Relaxed structures from a DFT study of Ta on Si's site at the Frank partial of vacancy type in Si (Fd-3m)

They can include metastable forms and reference structures, such as a clean host or a free molecule. Learned potentials proposed many of the starting structures, and made any amorphous part.

The defect in the dipole's cell (Si615Ta, net moment 1 μB), relaxed in r2SCAN:
616
Lattice="21.269 -20.057 -2.2998 19.0102 20.057 1.6686 0 0 15.3992" pbc="T T T"
Si 31.865 -7.061 -0.558
Si 34.044 -6.063 -0.587
Si 34.059 -3.672 -0.611
Si 29.586 -3.181 -0.605
Si 36.288 -2.794 -0.625
Si 20.715 -16.524 -0.351
Si 22.995 -13.383 -0.364
Si 23.027 -11.032 -0.368
Si 29.716 -10.598 -0.448
Si 25.255 -10.16 -0.396
Si 25.288 -7.802 -0.395
Si 20.737 -7.297 -0.358
Si 27.477 -6.804 -0.435
Si 20.731 -4.989 -0.352
Si 27.504 -4.431 -0.417
Si 22.932 -4.212 -0.361
Si 18.597 -1.136 -0.364
Si 18.443 -17.28 -0.344
Si 20.739 -14.174 -0.346
Si 16.181 -13.325 -0.309
Si 16.197 -10.962 -0.298
Si 18.479 -10.342 -0.332
Si 18.497 -8.023 -0.338
Si 14.019 -6.879 -0.295
Si 14.037 -4.546 -0.33
Si 16.343 -4.169 -0.344
Si 22.761 -1.932 -0.287
Si 11.756 -9.71 -0.196
Si 11.729 -7.323 -0.165
Si 24.869 -1.105 -0.212
Si 7.357 -6.046 -0.084
Si 24.857 1.161 -0.116
Si 7.393 -3.629 -0.044
Si 9.663 -2.883 -0.049
Si 2.822 -0.379 0.04
Si 7.315 0.442 0.128
Si 27.139 1.405 0.051
Si 9.55 -0.346 0.241
Si 30.74 0.344 1.056
Si 32.976 -0.434 1.184
Si 30.741 -3.905 1.321
Si 32.918 -2.875 1.302
Si 13.181 -1.367 1.277
Si 39.706 -0.379 1.3
Si 37.459 0.393 1.274
Si 30.609 2.896 1.342
Si 32.879 3.648 1.341
Si 30.727 -6.331 1.371
Si 15.459 -1.138 1.435
Si 32.916 6.07 1.398
Si 26.37 -13.254 1.535
Si 26.398 -10.878 1.524
Si 28.579 -9.88 1.483
Si 28.616 -7.492 1.478
Si 24.124 -7.135 1.538
Si 26.313 -3.857 1.531
Si 15.436 1.127 1.53
Si 28.533 7.393 1.506
Si 28.511 9.769 1.528
Si 21.865 -17.286 1.571
Si 24.123 -16.487 1.566
Si 17.316 -14.126 1.607
Si 24.142 -14.124 1.558
Si 19.594 -13.423 1.584
Si 19.622 -11.084 1.588
Si 21.877 -10.315 1.562
Si 15.107 -10.097 1.635
Si 21.897 -7.982 1.562
Si 15.106 -7.752 1.624
Si 17.396 -7.243 1.59
Si 17.418 -4.945 1.581
Si 24.124 -4.807 1.555
Si 19.637 -4.227 1.577
Si 12.967 -3.654 1.594
Si 19.61 -1.921 1.57
Si 21.752 -1.149 1.633
Si 17.544 1.948 1.607
Si 26.249 6.92 1.63
Si 24.078 10.986 1.621
Si 24.094 13.347 1.626
Si 12.833 -10.649 1.707
Si 26.074 -1.568 1.718
Si 21.707 1.151 1.684
Si 17.357 4.226 1.683
Si 23.911 4.194 1.689
Si 12.776 4.419 1.74
Si 26.2 4.589 1.701
Si 19.555 5.006 1.678
Si 19.545 7.313 1.68
Si 14.992 7.804 1.715
Si 21.782 8.043 1.663
Si 15.025 10.163 1.715
Si 21.798 10.361 1.653
Si 17.252 11.041 1.687
Si 17.283 13.393 1.681
Si 19.537 14.187 1.662
Si 19.567 16.538 1.667
Si 21.839 17.294 1.659
Si 8.411 -6.986 1.827
Si 10.658 -6.366 1.785
Si 10.663 -3.948 1.834
Si 23.849 1.92 1.788
Si 12.803 6.796 1.753
Si 10.568 10.593 1.766
Si 3.979 -3.548 1.909
Si 6.248 -2.796 1.897
Si 3.997 2.803 1.941
Si 10.694 3.146 1.932
Si 6.232 3.662 1.933
Si 6.241 6.056 1.908
Si 8.42 7.055 1.876
Si 6.197 -0.384 2.027
Si 27.688 0.14 2.029
Si 3.96 0.41 1.977
Si 10.57 0.682 2.223
Si 29.725 -0.672 2.936
Si 12.609 -0.118 3.144
Si 34.085 0.401 3.135
Si 34.052 -3.656 3.232
Si 29.594 -3.142 3.231
Si 36.285 -2.79 3.224
Si 36.322 -0.396 3.187
Si 31.867 -7.061 3.292
Si 34.042 -6.052 3.259
Si 34.023 2.817 3.255
Si 36.297 3.566 3.252
Si 29.612 3.967 3.329
Si 31.864 7.017 3.341
Si 29.716 -10.597 3.402
Si 27.481 -6.793 3.415
Si 27.511 -4.414 3.43
Si 16.455 -1.901 3.38
Si 29.618 6.393 3.379
Si 18.439 -17.278 3.502
Si 20.713 -16.523 3.497
Si 20.741 -14.173 3.505
Si 22.997 -13.382 3.486
Si 16.182 -13.325 3.542
Si 23.028 -11.03 3.482
Si 18.479 -10.342 3.518
Si 25.257 -10.157 3.454
Si 18.496 -8.024 3.512
Si 25.29 -7.798 3.455
Si 20.735 -7.298 3.492
Si 20.728 -4.992 3.498
Si 14.036 -4.548 3.52
Si 16.342 -4.171 3.506
Si 22.928 -4.215 3.49
Si 18.597 -1.137 3.485
Si 18.549 1.163 3.536
Si 14.228 1.582 3.451
Si 25.167 10.126 3.54
Si 27.438 10.687 3.469
Si 16.197 -10.962 3.552
Si 14.018 -6.882 3.554
Si 22.754 -1.935 3.563
Si 24.862 -1.113 3.637
Si 20.691 1.936 3.601
Si 27.309 3.677 3.596
Si 13.975 3.866 3.64
Si 20.638 4.242 3.605
Si 16.163 4.818 3.618
Si 22.849 4.967 3.612
Si 16.159 7.145 3.633
Si 22.881 7.265 3.587
Si 25.167 7.782 3.559
Si 18.384 7.995 3.609
Si 18.403 10.327 3.607
Si 13.885 10.879 3.646
Si 20.655 11.101 3.582
Si 13.914 13.254 3.635
Si 20.683 13.44 3.582
Si 16.139 14.134 3.609
Si 22.959 14.146 3.559
Si 16.161 16.498 3.601
Si 18.418 17.3 3.594
Si 11.758 -9.716 3.651
Si 11.728 -7.327 3.684
Si 24.835 1.153 3.738
Si 11.668 7.49 3.691
Si 11.705 9.878 3.685
Si 7.355 -6.039 3.763
Si 7.392 -3.625 3.805
Si 9.664 -2.882 3.8
Si 9.55 3.893 3.85
Si 9.561 6.323 3.8
Si 2.822 -0.378 3.89
Si 0.575 0.394 3.865
Si 27.113 1.384 3.899
Si 7.369 2.877 3.861
Si 7.315 0.442 3.978
Si 9.551 -0.346 4.09
Si 30.739 0.356 4.922
Si 32.973 -0.431 5.036
Si 13.182 -1.366 5.126
Si 39.706 -0.379 5.15
Si 37.459 0.394 5.124
Si 30.725 -6.324 5.215
Si 30.738 -3.892 5.162
Si 32.917 -2.87 5.153
Si 30.618 2.899 5.214
Si 32.887 3.65 5.204
Si 32.917 6.071 5.25
Si 28.579 -9.879 5.332
Si 28.616 -7.489 5.326
Si 15.46 -1.138 5.285
Si 28.551 7.349 5.333
Si 21.868 -17.286 5.417
Si 24.124 -16.486 5.414
Si 24.142 -14.124 5.408
Si 19.595 -13.423 5.435
Si 26.37 -13.254 5.385
Si 19.623 -11.084 5.438
Si 26.398 -10.877 5.373
Si 21.877 -10.315 5.412
Si 21.897 -7.982 5.412
Si 17.396 -7.243 5.44
Si 24.124 -7.136 5.387
Si 17.418 -4.945 5.431
Si 24.123 -4.808 5.404
Si 19.636 -4.226 5.427
Si 26.313 -3.858 5.38
Si 12.968 -3.653 5.443
Si 19.609 -1.921 5.42
Si 15.437 1.127 5.381
Si 28.52 9.742 5.366
Si 17.317 -14.127 5.458
Si 15.108 -10.096 5.485
Si 15.106 -7.751 5.474
Si 21.75 -1.148 5.484
Si 21.7 1.152 5.538
Si 17.545 1.948 5.459
Si 17.354 4.225 5.535
Si 23.945 4.187 5.526
Si 26.251 4.569 5.525
Si 19.551 5.006 5.532
Si 26.263 6.904 5.472
Si 19.544 7.313 5.531
Si 21.781 8.044 5.512
Si 21.797 10.362 5.503
Si 17.252 11.041 5.536
Si 24.077 10.986 5.471
Si 24.093 13.348 5.476
Si 17.283 13.394 5.531
Si 19.537 14.188 5.512
Si 19.567 16.538 5.516
Si 21.839 17.295 5.509
Si 12.834 -10.647 5.558
Si 10.658 -6.365 5.633
Si 26.067 -1.571 5.569
Si 23.842 1.917 5.644
Si 12.775 4.418 5.589
Si 12.803 6.794 5.602
Si 14.993 7.803 5.565
Si 15.026 10.162 5.565
Si 10.569 10.593 5.617
Si 8.41 -6.982 5.667
Si 10.664 -3.947 5.683
Si 6.249 -2.796 5.747
Si 8.42 7.056 5.726
Si 3.979 -3.548 5.759
Si 3.961 0.411 5.827
Si 3.999 2.803 5.79
Si 10.694 3.145 5.781
Si 6.233 3.663 5.782
Si 6.241 6.057 5.757
Si 6.198 -0.384 5.877
Si 27.685 0.13 5.878
Si 10.569 0.681 6.072
Si 29.722 -0.682 6.788
Si 36.322 -0.397 7.038
Si 12.608 -0.119 6.994
Si 34.085 0.398 6.989
Si 31.869 -7.066 7.133
Si 34.043 -6.054 7.107
Si 34.054 -3.658 7.081
Si 29.595 -3.151 7.082
Si 36.286 -2.791 7.074
Si 34.033 2.814 7.111
Si 36.303 3.566 7.103
Si 29.716 -10.598 7.249
Si 16.456 -1.899 7.231
Si 29.624 3.967 7.195
Si 29.622 6.397 7.236
Si 31.867 7.02 7.193
Si 18.453 -17.28 7.347
Si 20.722 -16.523 7.344
Si 22.997 -13.382 7.336
Si 23.028 -11.03 7.332
Si 25.257 -10.157 7.303
Si 25.29 -7.798 7.304
Si 20.736 -7.298 7.342
Si 27.481 -6.794 7.264
Si 20.728 -4.991 7.348
Si 27.51 -4.416 7.279
Si 22.928 -4.214 7.339
Si 18.599 -1.135 7.337
Si 14.227 1.582 7.301
Si 27.438 10.692 7.298
Si 20.742 -14.173 7.355
Si 16.183 -13.326 7.393
Si 16.197 -10.962 7.402
Si 18.479 -10.342 7.368
Si 18.496 -8.023 7.362
Si 14.02 -6.878 7.403
Si 14.038 -4.544 7.37
Si 16.343 -4.168 7.356
Si 22.753 -1.935 7.414
Si 18.55 1.164 7.39
Si 20.653 4.242 7.45
Si 22.87 4.964 7.448
Si 22.885 7.263 7.432
Si 25.172 7.775 7.399
Si 25.17 10.121 7.384
Si 20.655 11.102 7.432
Si 20.683 13.44 7.432
Si 22.959 14.146 7.408
Si 16.16 16.499 7.449
Si 18.417 17.301 7.443
Si 11.758 -9.707 7.499
Si 11.73 -7.32 7.533
Si 24.86 -1.113 7.49
Si 20.693 1.937 7.456
Si 27.322 3.671 7.453
Si 13.973 3.866 7.491
Si 16.16 4.817 7.469
Si 16.159 7.143 7.482
Si 11.669 7.487 7.539
Si 18.384 7.995 7.459
Si 11.708 9.874 7.532
Si 18.403 10.327 7.457
Si 13.885 10.882 7.494
Si 13.913 13.259 7.48
Si 16.139 14.135 7.458
Si 7.357 -6.045 7.612
Si 24.84 1.153 7.59
Si 9.561 6.322 7.649
Si 7.393 -3.629 7.654
Si 9.664 -2.883 7.65
Si 2.823 -0.379 7.739
Si 0.576 0.394 7.714
Si 7.368 2.877 7.711
Si 9.55 3.892 7.699
Si 7.315 0.442 7.828
Si 27.12 1.377 7.75
Si 9.55 -0.346 7.94
Si 30.732 0.323 8.779
Si 32.975 -0.44 8.889
Si 30.747 -3.92 9.001
Si 32.919 -2.881 9.005
Si 13.181 -1.366 8.977
Si 39.708 -0.38 8.999
Si 37.461 0.393 8.974
Si 30.731 -6.342 9.057
Si 15.459 -1.138 9.135
Si 30.64 2.871 9.068
Si 32.9 3.645 9.059
Si 32.917 6.069 9.101
Si 26.37 -13.255 9.234
Si 26.398 -10.879 9.222
Si 28.579 -9.883 9.181
Si 28.617 -7.495 9.174
Si 24.124 -7.135 9.237
Si 26.311 -3.858 9.229
Si 15.434 1.127 9.232
Si 28.534 7.408 9.155
Si 28.512 9.78 9.202
Si 21.866 -17.287 9.27
Si 24.123 -16.488 9.265
Si 17.317 -14.128 9.309
Si 24.142 -14.125 9.258
Si 19.594 -13.423 9.285
Si 19.623 -11.084 9.287
Si 21.877 -10.314 9.262
Si 15.111 -10.089 9.334
Si 21.897 -7.981 9.262
Si 15.109 -7.745 9.323
Si 17.399 -7.239 9.29
Si 17.421 -4.941 9.282
Si 24.123 -4.807 9.253
Si 19.639 -4.223 9.277
Si 12.967 -3.654 9.293
Si 19.612 -1.918 9.272
Si 21.754 -1.145 9.336
Si 17.542 1.948 9.309
Si 26.26 6.91 9.32
Si 24.079 10.985 9.316
Si 24.094 13.346 9.323
Si 12.837 -10.633 9.406
Si 26.068 -1.57 9.42
Si 21.711 1.155 9.391
Si 17.358 4.226 9.382
Si 23.949 4.193 9.376
Si 12.774 4.418 9.44
Si 26.256 4.573 9.377
Si 19.557 5.006 9.375
Si 19.547 7.313 9.379
Si 14.992 7.803 9.414
Si 21.784 8.042 9.359
Si 15.026 10.162 9.412
Si 21.799 10.361 9.351
Si 17.252 11.041 9.386
Si 17.283 13.393 9.38
Si 19.537 14.188 9.361
Si 19.567 16.538 9.365
Si 21.84 17.295 9.359
Si 8.411 -6.985 9.521
Si 10.658 -6.365 9.484
Si 10.663 -3.947 9.534
Si 23.856 1.922 9.499
Si 12.803 6.795 9.453
Si 10.57 10.589 9.461
Si 3.979 -3.549 9.608
Si 6.249 -2.798 9.597
Si 3.997 2.803 9.64
Si 10.693 3.145 9.632
Si 6.232 3.662 9.632
Si 6.241 6.056 9.607
Si 8.42 7.055 9.575
Si 6.198 -0.385 9.727
Si 27.698 0.12 9.73
Si 3.961 0.41 9.676
Si 10.569 0.681 9.922
Si 29.713 -0.779 10.614
Si 12.607 -0.118 10.844
Si 34.086 0.392 10.842
Si 34.061 -3.674 10.926
Si 29.587 -3.206 10.913
Si 36.289 -2.795 10.923
Si 36.322 -0.401 10.886
Si 36.321 3.562 10.946
Si 31.866 -7.063 10.988
Si 34.044 -6.064 10.954
Si 34.059 2.811 10.957
Si 29.617 4.116 10.959
Si 31.868 7.036 11.036
Si 29.716 -10.598 11.1
Si 27.477 -6.809 11.113
Si 27.502 -4.438 11.127
Si 16.455 -1.9 11.081
Si 29.6 6.499 11.053
Si 18.446 -17.282 11.204
Si 20.716 -16.525 11.198
Si 20.74 -14.174 11.205
Si 22.996 -13.384 11.186
Si 16.178 -13.32 11.241
Si 23.027 -11.033 11.182
Si 18.481 -10.339 11.218
Si 25.255 -10.162 11.153
Si 18.498 -8.02 11.212
Si 25.287 -7.805 11.153
Si 20.739 -7.294 11.192
Si 20.733 -4.985 11.198
Si 14.037 -4.545 11.22
Si 16.343 -4.169 11.206
Si 22.935 -4.206 11.19
Si 18.597 -1.135 11.187
Si 18.549 1.164 11.238
Si 14.225 1.582 11.151
Si 25.171 7.781 11.249
Si 25.169 10.125 11.234
Si 27.439 10.688 11.156
Si 16.197 -10.956 11.252
Si 14.019 -6.879 11.254
Si 22.763 -1.924 11.266
Si 24.872 -1.097 11.343
Si 20.692 1.938 11.303
Si 27.331 3.697 11.324
Si 13.975 3.867 11.34
Si 20.65 4.243 11.297
Si 16.163 4.818 11.316
Si 22.865 4.967 11.296
Si 16.159 7.145 11.331
Si 22.884 7.265 11.282
Si 18.385 7.995 11.308
Si 18.403 10.327 11.306
Si 13.885 10.879 11.342
Si 20.656 11.1 11.281
Si 13.915 13.254 11.327
Si 20.683 13.439 11.281
Si 16.139 14.133 11.307
Si 22.96 14.145 11.257
Si 16.163 16.497 11.298
Si 18.419 17.3 11.293
Si 11.758 -9.709 11.352
Si 11.729 -7.322 11.384
Si 24.878 1.172 11.441
Si 11.668 7.489 11.389
Si 11.705 9.878 11.383
Si 7.357 -6.045 11.464
Si 7.393 -3.629 11.505
Si 9.663 -2.883 11.501
Si 9.549 3.893 11.55
Si 9.56 6.323 11.499
Si 2.823 -0.38 11.589
Si 0.576 0.393 11.564
Si 27.174 1.392 11.601
Si 7.367 2.877 11.561
Si 7.314 0.441 11.678
Si 9.55 -0.346 11.79
Si 30.725 0.201 12.578
Si 32.989 -0.488 12.736
Si 13.181 -1.367 12.827
Si 39.707 -0.381 12.849
Si 37.46 0.39 12.824
Si 30.725 -6.331 12.915
Si 30.738 -3.906 12.864
Si 32.935 -2.908 12.854
Ta 30.503 2.823 12.907
Si 32.902 3.66 12.884
Si 32.905 6.091 12.95
Si 28.579 -9.883 13.032
Si 28.616 -7.495 13.027
Si 15.459 -1.138 12.984
Si 28.538 7.388 13.038
Si 21.865 -17.287 13.121
Si 24.122 -16.487 13.115
Si 24.142 -14.125 13.107
Si 19.592 -13.424 13.133
Si 26.37 -13.255 13.084
Si 19.622 -11.084 13.137
Si 26.397 -10.88 13.073
Si 21.877 -10.314 13.111
Si 21.899 -7.981 13.112
Si 17.398 -7.24 13.14
Si 24.126 -7.134 13.086
Si 17.42 -4.943 13.131
Si 24.128 -4.804 13.104
Si 19.639 -4.224 13.127
Si 26.319 -3.853 13.08
Si 12.967 -3.654 13.143
Si 19.611 -1.918 13.12
Si 15.434 1.127 13.081
Si 28.513 9.767 13.066
Si 17.313 -14.129 13.156
Si 15.108 -10.092 13.185
Si 15.108 -7.748 13.174
Si 21.753 -1.145 13.186
Si 21.713 1.155 13.234
Si 17.542 1.949 13.158
Si 17.357 4.227 13.232
Si 23.938 4.197 13.224
Si 26.238 4.588 13.234
Si 19.556 5.007 13.225
Si 26.255 6.921 13.173
Si 19.546 7.313 13.229
Si 21.783 8.043 13.21
Si 21.799 10.361 13.201
Si 17.252 11.041 13.235
Si 24.079 10.986 13.168
Si 24.094 13.347 13.174
Si 17.283 13.393 13.23
Si 19.538 14.187 13.211
Si 19.568 16.537 13.216
Si 21.84 17.294 13.208
Si 12.834 -10.64 13.259
Si 10.658 -6.366 13.335
Si 26.081 -1.56 13.269
Si 23.857 1.924 13.339
Si 12.775 4.419 13.289
Si 12.803 6.796 13.302
Si 14.993 7.804 13.264
Si 15.025 10.163 13.263
Si 10.568 10.592 13.314
Si 8.411 -6.986 13.374
Si 10.663 -3.947 13.384
Si 6.249 -2.798 13.447
Si 8.42 7.055 13.425
Si 3.979 -3.549 13.459
Si 3.961 0.409 13.527
Si 3.997 2.803 13.49
Si 10.694 3.146 13.481
Si 6.232 3.662 13.482
Si 6.241 6.056 13.457
Si 6.198 -0.386 13.577
Si 27.721 0.135 13.591
Si 10.569 0.681 13.772
Si 29.734 -0.74 14.49
Si 36.321 -0.4 14.736
Si 12.607 -0.118 14.694
Si 34.083 0.391 14.678
Si 34.034 2.811 14.801
Si 36.305 3.561 14.804
Si 16.455 -1.9 14.93
Si 29.537 4.084 14.937
Si 31.86 7.029 14.898
Si 14.226 1.583 15.001
Si 29.598 6.469 14.962
Si 27.439 10.687 15.013
Si 18.551 1.164 15.086
Si 20.694 1.938 15.149
Si 20.646 4.243 15.148
Si 22.86 4.968 15.149
Si 22.881 7.266 15.133
Si 25.167 7.784 15.104
Si 25.168 10.127 15.087
Si 20.656 11.1 15.132
Si 20.683 13.439 15.132
Si 22.959 14.145 15.108
Si 16.162 16.496 15.149
Si 18.418 17.299 15.143
Si 27.264 3.716 15.193
Si 13.975 3.867 15.189
Si 16.163 4.818 15.167
Si 16.159 7.145 15.182
Si 11.668 7.49 15.24
Si 18.384 7.995 15.158
Si 11.705 9.878 15.234
Si 18.403 10.327 15.156
Si 13.885 10.881 15.194
Si 13.913 13.256 15.181
Si 16.139 14.133 15.158
Si 9.561 6.323 15.349
Si 0.575 0.393 15.414
Si 7.368 2.877 15.411
Si 9.55 3.893 15.399
